Calculated properties

- 4H-silicon carbide, osmium substitutional on silicon, in its lowest form at each charge: DD-r2SCAN (remark: not checked against measurements) relaxation volume ΔV<sub>rel</sub> of the -1 charge state, Fermi energy at the valence band edge 7.0 Å^3, ΔV<sub>rel</sub> (q = -1, E<sub>F</sub> = E<sub>C</sub>) 6.5 Å^3, dE_f/dε_∥ ((001) biaxial strain, tension positive, charge state -1, E<sub>F</sub> = E<sub>VBM</sub>) -113 meV/%, slope of defect formation energy vs. tensile strain, uniaxial stress along [100], charge -1, Fermi level at the valence band edge -45 meV/%
- α-quartz germania (P3<sub>1</sub>21), oxygen vacancy, charge 0: r2SCAN meta-GGA (remark: the vacancy's electrons may be shared out unevenly) q<sub>Bader</sub>(O) for one atom 2.9 Å from the defect center -1.26 e, q<sub>Bader</sub>(O) for one atom 3.0 Å from the defect center -1.27 e, average Bader charge of 2 O atoms 3.2 Å from the defect center -1.27 e, q<sub>Bader</sub>(Ge) for one atom 3.3 Å from the defect center 2.53 e, q<sub>Bader</sub>(O) for one atom 3.5 Å from the defect center -1.27 e, q<sub>Bader</sub>(Ge) for one atom 3.5 Å from the defect center 2.51 e
- Sb_5/c-TaN(100) (clean surface, distorted cubic substrate), lowest form found, unreacted with the surface: RPBE (remark: the same calculation in r2SCAN+rVV10 missed its lab check; a larger cell may hold a lower, longer shape; a soft, vacancy-free slab, unlike the real crystal) energy gain per atom on clustering of isolated adatoms (positive if clustering is favourable) 0.56 eV, E_(N−1) + E<sub>1</sub> − E<sub>N</sub> (adsorbed clusters and isolated adatom) 0.29 eV, average energy per atom needed to remove all atoms of the cluster from the surface to vacuum as free atoms 2.76 eV, energy to split into supported clusters of 3 and 2 atoms 0.21 eV
- [Ta(C<sub>6</sub>H<sub>4</sub>O<sub>2</sub>)<sub>2</sub>(OH)(H<sub>2</sub>O)<sub>2</sub>] in water, pentagonal bipyramidal, singlet, ligand bound by 4 phenolic O; ligand, in any protonation state: catecholate: B3LYP-D4/C-PCM with 12 explicit outer waters mean bond length from Ta to the ligand's phenolic O 2.067 Å, average Ta–OH bond length 1.934 Å, average Ta–O distance to the coordinated water molecules 2.172 Å, hydrogen-bond number N<sub>HB</sub> (donor: solute, acceptor: outer waters) 5, n<sub>HB</sub> accepted from outer-shell waters 4
- the gas-phase addition Ta((CH3)3CN)(N(CH3)2)3 + CH3OH → Ta((CH3)3CNH)(N(CH3)2)3(CH3O): ωB97M-V//ωB97X-D3(BJ) (remark: not checked against measurements) ΔH‡(298 K) relative to separated reactants on the singlet surface 0.4 kJ/mol
- stack of MoS2, WS2 and WS2 (bottom to top) in AbA BcB CbC stacking, sites lettered from the bottom, anions in capitals, strained to a common lattice: r2SCAN+rVV10 (remark: not checked against measurements) layer 2 character of the conduction-band minimum (bottom layer = 1) 0.00 %, layer 3 character of the conduction-band minimum (bottom layer = 1) 0.00 %
- polar orthorhombic (Pca21) ZrO<sub>2</sub> with Ti on 3.12% of the cation sites, stress-free, one quasi-random Zr31TiO64 cell, uniform polarization reversal with oxygen crossing the cation planes, through Pbcm: r2SCAN+rVV10 (remark: this method missed its lab check; real films switch at far lower fields) intrinsic switching field from the maximum slope of the energy path, forward 13.0 MV/cm, E<sub>c</sub> (intrinsic, max. path slope, backward) 13.0 MV/cm
- HBr adsorbed on Mo(111): detailed balance with unit sticking on rev-vdW-DF2 (remark: this method missed its lab check on binding energies) lg(k<sub>des</sub>/s⁻¹) at T = 200 °C 10.1, lg(k<sub>des</sub>/s⁻¹) at T = 300 °C 10.8, lg(k<sub>des</sub>/s⁻¹) at T = 400 °C 11.3
- rhodium metal (Fm-3m), isolated 0.76 nm thick (100) slab, 4 atomic layers, with 6.9 O atoms/nm² adsorbed in an ordered layer on the top face, 300 K, current along [001]: r2SCAN meta-GGA (remark: not checked against measurements) ballistic conductance per width G/W at -0.2 eV relative to the Fermi level 14.3 G₀/nm, ballistic conductance per width G/W at -0.1 eV relative to the Fermi level 13.4 G₀/nm, ballistic conductance per width G/W at +0.1 eV relative to the Fermi level 15.1 G₀/nm, ballistic conductance per width G/W at +0.2 eV relative to the Fermi level 13.3 G₀/nm
- pristine C54 TiSi<sub>2</sub>(001), intact adsorbed N2, coverage 0.64 per nm²: r2SCAN on r2SCAN+rVV10 geometries (remark: the thin slab distorts; the surface is metastable, as it has a lower form; a bond of the surface opens) Φ (with adsorbate) 3.89 eV
- amorphous form of InGaZnO<sub>4</sub>, O atom (bonded to 2 In and 1 Zn; to 2 In, 1 Ga and 1 Zn without the defect; 3.02 Å from the defect) at an O vacancy (charge +2; the missing O was bonded to 2 In and 1 Ga; nearest metals Ga at 2.4 Å, In at 2.5 Å, In at 2.5 Å, Ga at 3.0 Å and Zn at 3.1 Å): HSE06 on r2SCAN geometries (remark: such values missed their lab check; a learned potential made the glass) ¹⁷O C_Q 5.09 MHz
- methylated amorphous SiO<sub>2</sub> with 2.8 Si-CH<sub>3</sub>/nm² and 1.4 OH/nm² (model of SiOCH), reaction O-H* + APTES → O-Si(OEt)2(C3H8N)* + EtOH (APTES = (3-aminopropyl)triethoxysilane), 1.45 nm² cell, gas at 10 Pa: transition-state theory on HSE06-D3(BJ)//r2SCAN+rVV10 (remark: r2SCAN+rVV10 missed its lab check on sticking probabilities; one patch of a glass that a learned potential made; the slab may have a lower form) lg(r<sub>net</sub> / s⁻¹) per site, competing pathways excluded, T = 150 °C -4.2, lg(r<sub>net</sub> / s⁻¹) per site, competing pathways excluded, T = 250 °C -4.2, lg(r<sub>net</sub> / s⁻¹) per site, competing pathways excluded, T = 350 °C -4.4, lg(r<sub>net</sub> / s⁻¹) per site, competing pathways excluded, T = 450 °C -4.6